Within PBE, wurtzite zinc(II) oxide (P6_3mc) ((0001) plane strained biaxially by -2.25%, remaining dimensions unchanged) is found to have a hole effective mass (harmonic mean over directions) of 0.463 m_e. As measured, unstrained ZnO (wurtzite, P63mc) has a hole mass of 0.59 m_e.
Within BLYP, CuAu-ordered GaAlN2 (P-4m2) is found to have a hole effective mass (harmonic mean over directions) of 0.566 m_e.
Within PBE+SOC, B1 strontium sulphide is found to have a hole effective mass (harmonic mean over directions) of 0.541 m_e.
Within GLLB-SC, zhangpeishanite (BaFCl) is found to have a hole effective mass (harmonic mean over directions) of 2.147 m_e.
Within mBJ, zinc silicon nitride (R-3m) (ε_biax = -1.6% in the (0001) plane) is found to have a hole effective mass (harmonic mean over directions) of 0.727 m_e.
cubic boron arsenide (F-43m) ((001) plane strained biaxially by +3%, remaining dimensions unchanged) was studied in GFN1-xTB (tight binding), where its hole effective mass (harmonic mean over directions) equals 0.192 m_e, its strain energy per atom equals 25.76 meV/atom and its average in-plane stress (σxx + σyy)/2 (tensile > 0) equals 9.782 GPa.
Within PBEsol, GaBNP (P3m1) (ε_biax = +3% in the (0001) plane) (remark: doubtful: the gap is so narrow that the bands may be inverted) is found to have a hole effective mass (harmonic mean over directions) of 0.376 m_e.
Within PBE, HfSiC2 (R3m) (remark: doubtful) is found to have a hole effective mass (harmonic mean over directions) of 1.269 m_e.
Within PBE+D3(BJ), barium carbonate (R3m) (+4.5% [0001] uniaxial strain, lateral dimensions fixed) (remark: doubtful) is found to have a hole effective mass (harmonic mean over directions) of 2.575 m_e.
germanium carbide (R-3m) (under uniaxial strain of -1.2% in the [0001] direction) was studied in PBE+D3, where its hole effective mass (harmonic mean over directions) equals 0.313 m_e.
3C-SiC (F-43m) (+2.4% uniaxial strain along [110]) was studied in GFN1-xTB (tight binding), where its hole effective mass (harmonic mean over directions) equals 0.733 m_e, its strain energy per atom equals 6.911 meV/atom and its tension-positive uniaxial stress equals 8.131 GPa. Measurements on unstrained SiC (3C, F-43m) find a hole mass of 0.45 m_e.
Within PBE, Na2Te (Fm-3m) (at 2 GPa) is found to have a hole effective mass (harmonic mean over directions) of 0.634 m_e.
Within MS2, Mg2ZnO3 (I4/mmm) (+1.5% biaxial strain in the (001) plane) is found to have a hole effective mass (harmonic mean over directions) of 0.862 m_e.
Within PBEsol, HgMgSeTe (R3m) (remark: doubtful: the gap is so narrow that the bands may be inverted) is found to have a hole effective mass (harmonic mean over directions) of 0.078 m_e.
Within PBE+D3(BJ), cadmoselite (cadmium selenide) (ε_biax = -2% in the (0001) plane) is found to have a hole effective mass (harmonic mean over directions) of 0.174 m_e, a strain energy per atom of 5.765 meV/atom and an average in-plane stress (σxx + σyy)/2 (tensile > 0) of -1.623 GPa. Experiment gives unstrained CdSe (P63mc) a hole mass of 0.6 m_e.
copper aluminum telluride (I-42d) was studied in PBEsol, where its hole effective mass (harmonic mean over directions) equals 0.246 m_e, its polycrystalline shear modulus in the Voigt-Reuss-Hill approximation equals 25.36 GPa, its E_Hill equals 66.37 GPa, its c11 equals 79.70 GPa and its c12 equals 46.18 GPa.
Within LDA, ordered Cs0.25Rb0.75F (Pm-3m) (remark: doubtful) is found to have a hole effective mass (harmonic mean over directions) of 1.343 m_e.
LiPN2 (I-42d) (under uniaxial strain of +2% in the [100] direction) was studied in PBEsol (remark: doubtful), where its hole effective mass (harmonic mean over directions) equals 1.163 m_e.
cristobalite-like boron phosphate (ε_biax = +1% in the (001) plane) was studied in TASK (remark: doubtful), where its hole effective mass (harmonic mean over directions) equals 2.355 m_e.
ordered AlAs0.5Sb0.5 (P-4m2) ((001) plane strained biaxially by +1.5%, remaining dimensions unchanged) was studied in PBE, where its hole effective mass (harmonic mean over directions) equals 0.184 m_e.
B8P7N (P3m1) was studied in PBEsol, where its hole effective mass (harmonic mean over directions) equals 0.368 m_e, its polycrystalline shear modulus in the Voigt-Reuss-Hill approximation equals 170.5 GPa, its E_Hill equals 389.8 GPa, its largest normal-mode wavenumber at the simulation cell's Brillouin-zone center equals 853.6 cm^-1, its ΔE_mix vs. P63mc BN and P63mc BP equals 168.0 meV/atom and its ν_VRH equals 0.143.
Within PBEsol, ordered Ba0.25Sr0.75F2 (Pm-3m) is found to have a hole effective mass (harmonic mean over directions) of 2.775 m_e, a polycrystalline shear modulus in the Voigt-Reuss-Hill approximation of 31.76 GPa, an E_Hill of 82.80 GPa, a largest normal-mode wavenumber at the simulation cell's Brillouin-zone center of 354.8 cm^-1, a ΔE_mix vs. Fm-3m SrF2 and Fm-3m BaF2 of 10.94 meV/atom and a ν_VRH of 0.304.
Within PBEsol+D3(BJ), alpha-rhombohedral boron is found to have a hole effective mass (harmonic mean over directions) of 0.279 m_e. Experiment gives B (β-rhombohedral, R-3m) a hole mass of 1.8 m_e.
AlB2N3 (I-4m2) (+0.8% biaxial strain in the (001) plane) was studied in MS2, where its hole effective mass (harmonic mean over directions) equals 0.794 m_e, its strain energy per atom equals 1.538 meV/atom and its average in-plane stress (σxx + σyy)/2 (tensile > 0) equals 4.961 GPa.
Within LDA, B2AsSb (R3m) is found to have a hole effective mass (harmonic mean over directions) of 0.235 m_e.
BiAgK2Cl6 (Fm-3m) was studied in r²SCAN, where its hole effective mass (harmonic mean over directions) equals 0.413 m_e.
beta-cristobalite-type GeO2 (I-42d) was studied in PBEsol+D3 (remark: doubtful), where its hole effective mass (harmonic mean over directions) equals 6.748 m_e.
AlBN2 (P-4m2) was studied in PBEsol (remark: doubtful), where its hole effective mass (harmonic mean over directions) equals 0.877 m_e.
ceria (cerium(IV) oxide) (under uniaxial strain of +2% in the [111] direction) was studied in LAK (remark: doubtful), where its hole effective mass (harmonic mean over directions) equals 1.526 m_e.
Within PBEsol, GaBAsSb (R3m) is found to have a hole effective mass (harmonic mean over directions) of 0.149 m_e, a polycrystalline shear modulus in the Voigt-Reuss-Hill approximation of 58.28 GPa, an E_Hill of 141.7 GPa, a c11 of 169.1 GPa and a c12 of 42.16 GPa.
Within PBE, barium fluoride (Fm-3m) (in the PbF2 lattice) is found to have a hole effective mass (harmonic mean over directions) of 3.194 m_e.
In2BP3 (I-4m2) was studied in PBE (remark: doubtful: the gap is so narrow that the bands may be inverted), where its hole effective mass (harmonic mean over directions) equals 0.140 m_e.